With RPBE//rev-vdW-DF2, we obtain for NH(a) + O(a) → OH(a) + N(a) on Cu(111) an energy barrier measured from the isolated adsorbed reactants of 1.50 eV.

Calculations on diamond:N (Fd-3m host, 0.781% N occupancy of the C sites, 1.4×10²¹ dopants per cm³) (neutral impurities periodically arranged on sites of 3m symmetry, undoped crystal's r2SCAN cell dimensions, no spin-orbit interaction) with TASK on r2SCAN geometries (remark: not checked against measurements) yield a N-projected weight of the conduction-band edge of 3.9 % and a conduction band edge spin splitting (minority minus majority) of -0.178 eV.

Calculations on Mg in an interstitial position (Mg_i) in rhombohedral antimony tritelluride (μi = μi(pure element) for every species) with r2SCAN+rVV10 with HSE06 band edges (remark: an unsure finite-size correction; a lower state may be missing; not checked against measurements) yield a formation energy with the Fermi level at midgap of -0.60 eV and a preferred defect charge q with the electron chemical potential at mid-gap of 2 e.

With transition-state theory with Eckart tunneling on r2SCAN-D4//ωB97X-D3(BJ), we obtain for the gas-phase reaction Al(CH3)3 + SiH3NHSiH3 → Al(N(SiH3)2)(CH3)2 + CH4 (second reactant: a molecular model of an imide bridge; surface modeled: silicon nitride) (remark: not checked against measurements) a log₁₀ of the second-order rate constant (cm³ molecule⁻¹ s⁻¹) in the infinite-pressure limit at 100 °C of -15.2, a log₁₀ of the second-order rate constant (cm³ molecule⁻¹ s⁻¹) in the infinite-pressure limit at 200 °C of -15.2, a log₁₀ of the second-order rate constant (cm³ molecule⁻¹ s⁻¹) in the infinite-pressure limit at 300 °C of -15.2 and a log₁₀ of the second-order rate constant (cm³ molecule⁻¹ s⁻¹) in the infinite-pressure limit at 400 °C of -15.1.

With r²SCAN, we obtain for an O atom (bonded to 1 In, 1 Ga and 1 Zn; 2.99 Å from the defect) at interstitial H (charge -1; as H on metal; nearest metals In at 1.7 Å, Zn at 3.2 Å, Ga at 3.4 Å, Ga at 3.7 Å and Zn at 3.8 Å) in amorphous InGaZnO4 with a low mass density of 4.75 g cm⁻³ (remark: not checked against measurements; a learned potential made the glass; usually not the lowest form at this charge; without the cell's charged background, about 0.2 eV higher per unit of positive charge; with the core hole its sign may differ) an initial-state O 1s core-level binding energy shift relative to the O average in the defect-free film of -0.57 eV and a ΔEB(O 1s, initial state) with respect to the same site in the defect-free cell of -0.30 eV.

With ωB97M-V//r2SCAN+rVV10, we obtain for butanal adsorbed on amorphous SiO2 with 4.1 OH per nm² (coverage 0.69 per nm², reacted: its O on 1 Si, 1 of its C on 1 O, inserted into a surface bond, and in the surface 1 Si-O bond opened) (remark: the same calculation in r2SCAN+rVV10 missed its lab check; one small patch, and a learned potential made the glass; the surface is metastable, as it has a lower form; other products may be lower) a reaction energy for chemisorption from the gas, with reaction at the surface (negative = exothermic) of -1.58 eV.

With HSE06 ΔSCF on r2SCAN+rVV10 geometries, we obtain for a surface O atom (bonded to 3 In, and to Hf of the adsorbate; 0.1 Å above the adsorbate-free surface's top heavy atom) beside the adsorbed product of the step HfCl4 → HfCl3* + Cl* on bixbyite In2O3 exposing an adsorbate-free (111) plane (adsorbed at a surface density of 0.56 × 10¹⁴ per cm²) (remark: its lab check passed, but had no case like this; the product may have lower forms) a binding energy Eb of the oxygen 1s level with respect to the vacuum level of the surface without adsorbates (calibrated to one measured line) of 534.74 eV and a ΔBE(O 1s) vs. the substrate peak of -0.16 eV.

Calculations on the reaction Al-O + H2O → Al-OH + H-O of one molecule with one Al-O bond in vitreous MgAl2O4 (at one 1.91 Å bond picked as typical, with the attacked Al bonded to 6 O, and the leaving O to 3 Al and 1 Mg at angles of 91°, 95° and 166° to the bond, at the transition state) with r2SCAN+rVV10 (remark: a learned potential made the glass; other bonds change too) yield an attacked-Al Bader charge of 2.50 e, a q_Bader(leaving O) of -1.61 e, a Bader charge of the molecule-derived O of -1.44 e and a net atomic charge of the transferred H from Bader analysis of 0.61 e.

Calculations on one scandium atom on an unsupported, defect-free monolayer of 1T-PtS2 (relaxed adsorbed position, 48 atoms per periodic cell of the sheet) with r2SCAN+rVV10 yield a HOMO energy relative to the vacuum level on the atom's side of -5.27 eV and a lowest unoccupied eigenvalue aligned to the electrostatic vacuum potential on the atom's side of -4.77 eV.

With GGA-PBEsol, we obtain for 12.5% Ce-substituted polar orthorhombic ZrO2 (space group Pca21), clustered dopant configuration (σ = 0, Zr28Ce4O64 supercell) a lattice parameter a of 5.287 Å, a b of 5.104 Å and a cell parameter c of 5.129 Å.

Calculations on the Cl_O defect in a-In-Ga-Zn-O with a cation ratio of In:Ga:Zn = 2:3:1 with HISS (remark: a learned potential made the glass; not checked against measurements; the sites that gave a value needn't be typical) yield an O vacancy filling energy standard deviation across sites (½Cl2 as the source, initial charge 0, final charge +1, Fermi energy at the CBM) of 0.60 eV and an O vacancy filling energy standard deviation across sites (½Cl2 as the source, initial charge +2, final charge +1, Fermi energy at the CBM) of 0.74 eV.

With transition-state theory on r2SCAN+rVV10, we obtain for the reaction O-H* + MoCl5 → O-MoCl4* + HCl at a full inhibitor layer of acetylacetone (enol) (bound by Hacac + OH* → C5H7O2* + H2O; 3.0 per nm²) on hydroxylated monoclinic ZrO2 (-111) surface with a bridging OH density of 4.5 nm⁻² (supercell area 1.33 nm², p_gas = 10 Pa) (remark: not checked against measurements; an unconfirmed saddle; the adsorbed precursor is ionized, so this holds only at about one per cell; with estimated vibrations) a log10 of the net rate per site in s⁻¹ at 250 °C, for this reaction in the absence of competing ones of -12.5, a log10 of the net rate per site in s⁻¹ at 400 °C, for this reaction in the absence of competing ones of -9.8 and a log10 of the net rate per site in s⁻¹ at 550 °C, for this reaction in the absence of competing ones of -8.0.

Calculations on GeHf2 in I4/mcm, tetragonal (at the r2SCAN equilibrium geometry) with PBEsol + Boltzmann transport with a constant relaxation time (remark: the same calculation in r2SCAN missed its lab check on Hall coefficients for a constant mean free path; so anisotropic that a polycrystal's value can lie far from the mean) yield a 295 K ordinary Hall coeff. (low field, B along a, − for electrons, + for holes) of 2.83 ×10⁻¹⁰ m³/C, an ordinary Hall coefficient R0 in the low-field limit (T = 295 K, H ∥ c, negative for electrons) of 18.9 ×10⁻¹⁰ m³/C and a direction-averaged ordinary low-field Hall coefficient RH at 295 K (negative for electrons) of 8.20 ×10⁻¹⁰ m³/C.

Calculations on the gas-phase dissociative electron attachment e⁻ + GaMe(NHtBu) → Ga(NHtBu) + CH3⁻ with PBE0-D3(BJ)//ωB97X-D3(BJ) (remark: not checked against measurements) yield a 0 K thermochemical limit for the reaction of 1.23 eV.

With r2SCAN+rVV10//rev-vdW-DF2, we obtain for SiCl* on Co/Si-terminated CoSi2(110) (lateral cell area: 1.21 nm²) (remark: not checked against measurements; lies above a mixture of thinner and denser layers in rev-vdW-DF2) an integral formation energy per adsorbate at 3.3 nm⁻² coverage, vs. SiH4(g), HCl(g) and H2(g) of -1.81 eV, an integral formation energy per adsorbate at 4.9 nm⁻² coverage, vs. SiH4(g), HCl(g) and H2(g) of -1.74 eV and an integral formation energy per adsorbate at 8.2 nm⁻² coverage, vs. SiH4(g), HCl(g) and H2(g) of -1.74 eV.

With ωB97X-D3(BJ), we obtain for gaseous CH2FCHF2⁺ (doublet, cation of: 1,1,2-trifluoroethane) a zero point energy (ZPE) of 1.389 eV, a harmonic frequency of the softest vibrational mode of 91 cm^-1 and a highest normal-mode frequency (harmonic) of 3222 cm^-1.

With r²SCAN, we obtain for a silicon dangling bond back-bonded to three silicon atoms near the interface of HfSiO4 with Si(001) (0.5 Å into the Si from interface 2, the lower (001) face of Si against HfSiO4, total charge +1, reaction: Si-H + H on an anion → bare Si + H2) (remark: one path at one site in one model; the H2 is bound to the site; the end is hardly a minimum; the same calculation in HSE06 missed its lab check) a reverse reaction barrier of 0.03 eV.

With PBEsol + Boltzmann transport with a constant mean free path, we obtain for Hf3Cu4Si4 in Immm (r2SCAN structure, axes a < b < c) (remark: not checked against measurements) a [ρ(B) − ρ(0)]/ρ(0) (orbital, B ⊥ J, mean of three axes, Bλ = 100 T nm) of 1.7 %, a [ρ(B) − ρ(0)]/ρ(0) (orbital, B ⊥ J, mean of three axes, Bλ = 1000 T nm) of 47 %, an orbital contribution to the longitudinal magnetoresistance at Bλ = 100 T nm, averaged over x, y and z of 0.92 % and an orbital contribution to the longitudinal magnetoresistance at Bλ = 1000 T nm, averaged over x, y and z of 19 %.

With r2SCAN-D4//ωB97X-D3(BJ), we obtain for gaseous Ir(CO)⁺ (triplet, cation of: carbonyliridium) (remark: the singlet is spin-contaminated, so the true gap is probably about twice this) a ΔE(triplet → singlet) excluding zero-point energy of 0.22 eV.

Calculations on interstitial H in a stack of orthorhombic Hf0.5Zr0.5O2 between TiN(111) electrodes with 5.6 more O per nm² (8.1 Å from the electrode's outer plane at interface 1, in the orthorhombic Hf0.5Zr0.5O2, 6.3×10¹³ per cm²) with LAK (remark: one site in one model) yield an electron transfer to the electrode from the defect (QTAIM/Bader), number of electrons of -0.36 and a Bader partial charge of H of -0.58 e.

With ωB97M-V//ωB97X-D3(BJ), we obtain for the gas-phase dissociative ionization e⁻ + nacnac → CH3NCCHC(CH3)NCH3 + CH3⁺ + 2 e⁻ (parent molecule: the neutral radical of the N,N'-dimethyl-2,4-pentanediiminato ligand) (remark: not checked against measurements) a 0 K thermochemical limit for the reaction of 11.45 eV.

With r2SCAN-D4//PBE0-D3(BJ), we obtain for the gas-phase reaction Si(CF3)(NMe2)3 → Si(CF3)(NMe2)2 + NMe2 (remark: not checked against measurements) a bond dissociation enthalpy at 298 K of 372.5 kJ mol⁻¹.

Calculations on the reaction CH2CHC* → CH2CC* + H* on Al-terminated Al3Ti(110) with harmonic transition-state theory on r2SCAN+rVV10//rev-vdW-DF2 (remark: the same calculation in rev-vdW-DF2 missed its lab check on barriers) yield a log10 of the forward rate constant in s⁻¹ at 200 °C of 2.3, a log10 of the forward rate constant in s⁻¹ at 300 °C of 4.3, a log10 of the forward rate constant in s⁻¹ at 400 °C of 5.7 and a log10 of the backward rate constant in site⁻¹ s⁻¹ at 300 °C and unit coverages of 7.1.

With r2SCAN with semicore states, we obtain for a Ga atom (bonded to 4 O at 1.81 to 1.95 Å) in amorphous InGaO_x (In/Ga = 1/2) (undefected host, quenched structure no. 2) (remark: such values missed their lab check; a learned potential made the glass) a NQCC C_Q for Ga-71 of 23.5 MHz.